| formula | symmetry | case | functional | remark | result |
|---|---|---|---|---|---|
| interstitial O at the metastable form of the coincidence interface of tetragonal MoSi2(110) with O-terminated α-quartz SiO2(0001) | - | 1 solute per 1.59 nm², 9:7 surface unit cell match, twist angle 19°, SiO2 strain 4.4% and 4% | DFT-PBEsol | the same calculation in r2SCAN missed its lab check; an idealized interface, with no sites tried inside the SiO2; the partner has distorted; the clean interface may be only metastable; on the faces it's nearly two separate defects; the conductor would break within itself first; the fracture surfaces are metastable; the bare oxygen-rich face may have a lower form | Δ(2γ_int) per solute atom in the Rice-Wang model, solute on the MoSi2 fracture surface (negative = embrittling) 0.35 eV |
| clean (001) face of TiSi2 in the C54 structure | - | surface Si atom (bonded to 4 Ti and 3 Si, and to Zn of the adsorbate; level with the adsorbate-free surface's top heavy atom; one of 2 alike) beside intact adsorbed ZnMe2, adsorbed at an areal density of 0.64/nm² | r²SCAN on r²SCAN+rVV10 geometries | the thin slab distorts; the surface is metastable, as it has a lower form | Bader charge on Si in the ground state -0.56 e; q_Bader(Si) with the core hole (hole charge included) -1.10 e |
| a-InGaZnO4 at a low density of 5.53 g/cm³ | - | O atom (of a hydroxyl; neighbours Zn at 1.98 Å (which has 4 O), In at 2.15 Å (5 O), In at 2.49 Å (6 O); H at 1.020 Å; 1.02 Å from the defect) at interstitial H (charge +1; as a hydroxyl; nearest metals Zn at 2.3 Å, Ga at 2.5 Å, In at 2.6 Å, Zn at 2.8 Å and In at 2.9 Å) | r²SCAN with a full core hole | such values missed their lab check; a learned potential made the glass | E_onset(with defect) − E_onset(without defect) for the same atom's O K-edge absorption 1.85 eV; O K-edge XANES centroid shift (same atom, with defect minus without) 0.99 eV |
| Zn_6 cluster adsorbed on Rh(111) | - | lowest-energy geometry found, no chemical reaction with the support | RPBE | the same calculation in r2SCAN+rVV10 missed its lab check; a larger cell may hold a lower, longer shape | cluster binding energy per atom vs. separated adatoms on the surface (positive = bound) 0.10 eV; detachment energy of one atom to an isolated adatom 0.25 eV; formation energy per atom relative to the bulk metal -0.60 eV; mean adsorption energy per atom relative to free atoms (positive = exothermic) 1.34 eV; fragmentation energy into adsorbed clusters of 4 and 2 atoms 0.37 eV; fragmentation energy into adsorbed clusters of 3 and 3 atoms 0.31 eV |
| Ir/Si(100)-p(2×2) (single adatom, clean surface with buckled dimers) | - | reactive adsorption included | HSE06+D3(BJ)//r²SCAN+rVV10 | the same calculation in r2SCAN+rVV10 missed its lab check; it reacts with the surface, and a lower structure may well be missing | single-atom adsorption strength relative to the gas-phase atom (higher = more strongly bound) 6.87 eV |
| (101) surface of α-cristobalite SiO2 with a single-silanol density of 4.9 nm⁻² | - | C atom (bonded to 3 H and C; 2.6 Å above the adsorbate-free surface's top heavy atom) of intact adsorbed AlEt2Cl, adsorbed at an areal density of 0.61/nm² | r²SCAN ΔSCF on r²SCAN+rVV10 geometries | not checked against measurements | core-level C 1s binding-energy shift (relative to C bonded to 3 H and C in gaseous AlEt2Cl, a mean over 2 such atoms) -1.07 eV; initial-state part of the C 1s shift (relative to C bonded to 3 H and C in gaseous AlEt2Cl, a mean over 2 such atoms) -0.44 eV; final-state (screening) part of the C 1s shift (relative to C bonded to 3 H and C in gaseous AlEt2Cl, a mean over 2 such atoms) -0.63 eV |
| rhenium | P6_3/mmc, #194 | F bound to a monovacancy, exposed to F2 gas at 1 bar, equilibrium vacancy population, compound formation suppressed | r²SCAN+rVV10 on rescaled r²SCAN geometries | not checked against measurements | base-10 logarithm of the solid solubility of fluorine at 100 °C in atoms per matrix atom -24.7; base-10 logarithm of the solid solubility of fluorine at 400 °C in atoms per matrix atom -15.5; base-10 logarithm of the solid solubility of fluorine at 800 °C in atoms per matrix atom -11.1 |
| monoclinic HfO2 | P21/c | La on Hf's site next to W on Hf's site, in its lowest form at each charge | DD-r²SCAN | the supercell may bias an open shell's anisotropy; not checked against measurements | biaxial strain coefficient of the formation energy ((001) plane, tensile strain positive) in charge state -1, Fermi energy at the valence-band maximum -240 meV/%; strain derivative of the defect formation energy under uniaxial tension along [100], charge state -1, Fermi level at the VBM -123 meV/% |
| sinoite (disilicon dinitride oxide) | - | substitutional nickel on the silicon site, charge 0, spin 2, about C1 symmetry, nucleus: Ni with 1 O at 1.77 Å and 3 N at 1.84 to 1.90 Å, part of the defect and with the most spin | DFT-HSE06 | transition-metal guests' couplings missed their lab check; much of the isotropic part may be the PAW potential's error; the orbital term is left out, and may be large | ⁶¹Ni isotropic hyperfine coupling constant a_iso 50.7 MHz |
| surface reaction Si2Cl6* → SiCl2SiCl3* + Cl* over NiSi(111) (Ni/Si termination) at an acac coverage of 1.9 per nm² | - | 1.54 nm² cell, acac: acetylacetonate | rev-vdW-DF2 | this method missed its lab check on clean surfaces' barriers | forward activation barrier from the adsorbed reactant 0.84 eV; energy of the activated complex relative to the reactant in the gas phase 0.21 eV |
| ruthenium | P6_3/mmc, #194 | cleavage along a (0001) plane doped with Ni at Ru sites, Γ_Ni = 3.95 nm⁻² (1 per 4 primitive 2D cells), cell charge q = 0, cut between atomic planes spaced by 2.13 Å, post-cleavage state with Ni on the geometry-optimized surface | DFT-r2SCAN | - | work function (of the face with Ni) 4.91 eV |
| H diffusion along the coincidence interface of Rh(111) with TiN(001) | - | lattices matched 16:11 by surface cells, in-plane rotation 4.3°, TiN lattice strained to fit by 2.4% and -0.8% | DFT-PBEsol | the same calculation in r2SCAN missed its lab check; an idealized interface | ΔE for moving the solute from its most stable bulk Rh site to the segregation site (negative = downhill) -0.27 eV |
| β-Si3N4(0001) (F: 6.0 nm⁻², NH: 6.0 nm⁻²) | - | etch step (*N)2(*NH)SiF + HCl(g) → (*N)(*NH)SiClF + *NH (HCl breaking the Si-N back bond (to *N)), 1.50 nm² slab model | HSE06-D3(BJ)//r²SCAN+rVV10 with a ωB97M-V cluster correction | not checked against measurements | reactant adsorption energy (negative if bound) -0.25 eV; energy change on forming the product from the separated reactants 1.39 eV |
| amorphous In-Ga mixed oxide with a molar In-to-Ga ratio of 1:2 | - | Ga atom (bonded to 5 O; 2.11 Å from the defect) at an O vacancy (charge +2; the missing O was bonded to 2 In and 1 Ga; nearest metals Ga at 2.1 Å, In at 2.2 Å, In at 2.4 Å, Ga at 2.9 Å and Ga at 3.4 Å) | DFT-r2SCAN | not checked against measurements; a learned potential made the glass; without the cell's charged background, about 0.2 eV higher per unit of positive charge; with the core hole its sign may differ | Ga 1s XPS binding energy shift (initial-state approximation) referenced to the mean of all Ga sites in the defect-free film -0.37 eV; initial-state Ga 1s core-level shift (CLS) from the same atom's binding energy in the pristine structure -0.09 eV |
| diamond-cubic germanium | Fd-3m, #227 | substitutional boron paired with substitutional sulfur, at the measured lattice, charge 0, spin 1/2, about Cs symmetry, nucleus: Ge with 4 Ge at 2.44 to 2.45 Å, 6.1 Å from the atom with the most spin | DD-PBE0 on HSE06 geometries | the isotropic part lacks core polarization | isotropic hyperfine coupling A_iso of the ⁷³Ge nucleus -12.6 MHz; uniaxial part (A∥ − A_iso)/2 of the Ge-73 hyperfine tensor -1.29 MHz |
| amorphous In-Ga-Zn-O (In:Ga:Zn = 3:2:1) | - | O atom (neighbours Ga at 1.85 Å (which has 3 O), Zn at 1.93 Å (4 O), In at 2.11 Å (5 O); 3.3 Å from the defect) at an O vacancy holding one H (charge 0; as H on metal; the missing O was bonded to 2 In, 1 Ga and 1 Zn; nearest metals Zn at 1.9 Å, Ga at 2.0 Å, In at 2.5 Å, In at 3.0 Å and In at 3.6 Å) | LAK on r²SCAN geometries | a learned potential made the glass; it may ionize in a larger cell; this form is never the stable one in HSE06 | s contribution to the local spin moment in the PAW sphere 0.012 electrons; l = 1 projected spin population in the atom's PAW augmentation sphere 0.053 electrons |